DFT results

With harmonic transition-state theory on r²SCAN+rVV10//rev-vdW-DF2, we obtain for N2O(ads) → NO(ads) + N(ads) on Ru(0001) at a Cl precoverage of 5.9 nm⁻² (lateral cell area: 1.02 nm²) (remark: the same calculation in rev-vdW-DF2 missed its lab check on clean surfaces' barriers) a log10 k_fwd (s⁻¹) at 200 °C of 10.2, a log10 k_fwd (s⁻¹) at 300 °C of 10.5, a log10 k_fwd (s⁻¹) at 400 °C of 10.7, a base-10 logarithm of the per-site reverse rate constant in s⁻¹ at 300 °C and unit coverages of -6.4 and a log10(reaction probability per collision from the gas) at 300 °C, site blocking by the layer ignored of 0.0.

With harmonic transition-state theory on optB88-vdW//rev-vdW-DF2, we obtain for the H-elimination step cyclo[C(CHCH2)CHCHCHCH]* → cyclo[C(CHCH)CHCHCHCH]* + H* on an Rh(100) slab (remark: the same calculation in rev-vdW-DF2 missed its lab check on barriers) a log10 k_fwd (s⁻¹) at 200 °C of 7.8, a log10 k_fwd (s⁻¹) at 300 °C of 8.7, a log10 k_fwd (s⁻¹) at 400 °C of 9.3 and a base-10 logarithm of the per-site reverse rate constant in s⁻¹ at 300 °C and unit coverages of 8.4.

Calculations on the reaction Mo(cyclo[CCHCHCHCHCH])* → Mo* + cyclo[CCHCHCHCHCH]* on Si-terminated Mo5Si3(110) with harmonic transition-state theory on optB88-vdW//rev-vdW-DF2 (remark: the same calculation in rev-vdW-DF2 missed its lab check on barriers; DFT didn't follow the whole path; the saddle is mainly another motion than the bond's breaking) yield a log10 k_fwd (s⁻¹) at 200 °C of -8.3, a log10 k_fwd (s⁻¹) at 300 °C of -4.4, a log10 k_fwd (s⁻¹) at 400 °C of -1.7 and a base-10 logarithm of the per-site reverse rate constant in s⁻¹ at 300 °C and unit coverages of 5.5.

With harmonic transition-state theory on r²SCAN+rVV10//rev-vdW-DF2, we obtain for the reaction Si3H8* → SiH3SiH2SiH2* + H* on Si-terminated tetragonal MoSi2(112) precovered with 9.7 CO per nm² (1.24 nm² cell) (remark: the same calculation in rev-vdW-DF2 missed its lab check on clean surfaces' barriers; the surface itself rearranges; the layer rearranges into a lower form than its reference; the layer has a lower arrangement that the search missed; counts from the reactant's rearranged layer; the top may be too high, as its layer is in a higher form than the reactant's; may include a further rebuilding of the surface) a log10 k_fwd (s⁻¹) at 200 °C of -7.5, a log10 k_fwd (s⁻¹) at 300 °C of -4.0 and a log10 k_fwd (s⁻¹) at 400 °C of -1.5.

With harmonic transition-state theory on r²SCAN+rVV10//rev-vdW-DF2, we obtain for the reaction Ru(Me-amd)2(CO)2* → Ru(CH3NC(CH3)NCH2)(Me-amd)(CO)2* + H* on Al/Ru-terminated RuAl(110) (Me-amd: N,N'-dimethylacetamidinate) (remark: the same calculation in rev-vdW-DF2 missed its lab check on barriers; the slab's lower magnetic state isn't used) a log10 k_fwd (s⁻¹) at 200 °C of 11.0, a log10 k_fwd (s⁻¹) at 300 °C of 11.3, a log10 k_fwd (s⁻¹) at 400 °C of 11.6, a base-10 logarithm of the per-site reverse rate constant in s⁻¹ at 300 °C and unit coverages of 0.5 and a log10 of the reactive sticking coefficient at 300 °C of 0.0.

With harmonic transition-state theory on RPBE//rev-vdW-DF2, we obtain for the AlH(CH3)2* → Al(CH3)2* + H* step on Al/Ni-terminated NiAl(110) carrying 1.2 preadsorbed 1,4-diisopropyl-1,4-diazabutadiene (iPr-dad) ligands per nm² (1.64 nm² cell, iPr-dad: 1,4-diisopropyl-1,4-diazabutadiene) a log10 k_fwd (s⁻¹) at 200 °C of 11.8, a log10 k_fwd (s⁻¹) at 300 °C of 12.0, a log10 k_fwd (s⁻¹) at 400 °C of 12.2, a base-10 logarithm of the per-site reverse rate constant in s⁻¹ at 300 °C and unit coverages of 11.3 and a log10(reaction probability per collision from the gas) at 300 °C, site blocking by the layer ignored of -0.1.

With harmonic transition-state theory on r²SCAN+rVV10//rev-vdW-DF2, we obtain for the reaction Mo((CH3)3CN)2Cl2* → Mo(CH3C(CH2)(CH3)N)((CH3)3CN)Cl2* + H* on Mo(110) precovered with 14.3 Al per nm² (1.75 nm² cell) (remark: the same calculation in rev-vdW-DF2 missed its lab check on clean surfaces' barriers; an adsorbed state may be short-lived; it may split as it lands; may be too fast, as any rise to the separated fragments isn't counted) a log10 k_fwd (s⁻¹) at 200 °C of 4.6, a log10 k_fwd (s⁻¹) at 300 °C of 6.1 and a log10 k_fwd (s⁻¹) at 400 °C of 7.1.

Calculations on the reaction Hf(NH2)Br3* → Hf(NH2)Br2* + Br* on Hf/N-terminated HfN(100) with harmonic transition-state theory on RPBE//rev-vdW-DF2 yield a log10 k_fwd (s⁻¹) at 200 °C of 3.8, a log10 k_fwd (s⁻¹) at 300 °C of 5.4, a log10 k_fwd (s⁻¹) at 400 °C of 6.5 and a base-10 logarithm of the per-site reverse rate constant in s⁻¹ at 300 °C and unit coverages of 8.5.

Calculations on the reaction Pt(MeCp)* + O* → Pt(cyclo[C(CH2)CHCHCHCH])* + OH* on Pt(111) with harmonic transition-state theory on RPBE//rev-vdW-DF2 (remark: the barrier may be too low, as DFT didn't follow the whole path) yield a common logarithm of the rate constant of the forward reaction in s⁻¹ per site, at 200 °C and unit coverages of 1.1, a common logarithm of the rate constant of the forward reaction in s⁻¹ per site, at 300 °C and unit coverages of 3.0 and a common logarithm of the rate constant of the forward reaction in s⁻¹ per site, at 400 °C and unit coverages of 4.4.

Calculations on the reaction AlH(CH3)* → AlH* + CH3* on Al-terminated D023-ZrAl3(110) with harmonic transition-state theory on optB88-vdW//rev-vdW-DF2 (remark: the same calculation in rev-vdW-DF2 missed its lab check on barriers) yield a log10 k_fwd (s⁻¹) at 200 °C of 6.9, a log10 k_fwd (s⁻¹) at 300 °C of 7.9, a log10 k_fwd (s⁻¹) at 400 °C of 8.6 and a base-10 logarithm of the per-site reverse rate constant in s⁻¹ at 300 °C and unit coverages of 10.7.

Calculations on the reaction Sc(Me-amd)3* → Sc(CH3NC(CH3)NCH2)(Me-amd)2* + H* on Al/Sc-terminated Al3Sc(111) precovered with 2.0 Me-amd per nm² (2.03 nm² cell, Me-amd: N,N'-dimethylacetamidinate) with harmonic transition-state theory on RPBE//rev-vdW-DF2 (remark: the layer rearranges into a higher form than its reference, and a lower one may exist; may be too fast, as any rise to the separated fragments isn't counted; the reactant is unbound in this method, so this means little) yield a log10 k_fwd (s⁻¹) at 200 °C of -23.6, a log10 k_fwd (s⁻¹) at 300 °C of -17.9 and a log10 k_fwd (s⁻¹) at 400 °C of -14.0.

Calculations on the reaction Ir(MeCp)(cod)* → Ir(cod)* + (MeCp)* on Ir(111) precovered with 5.0 O per nm² (1.61 nm² cell, cod: 1,5-cyclooctadiene) with harmonic transition-state theory on r²SCAN+rVV10//rev-vdW-DF2 (remark: the same calculation in rev-vdW-DF2 missed its lab check on clean surfaces' barriers; the barrier may be too high, as the path starts above the reactants' lowest state; the saddle is mainly another motion than the bond's breaking; may be too fast, as any rise to the separated fragments isn't counted) yield a log10 k_fwd (s⁻¹) at 200 °C of 3.9, a log10 k_fwd (s⁻¹) at 300 °C of 5.6 and a log10 k_fwd (s⁻¹) at 400 °C of 6.8.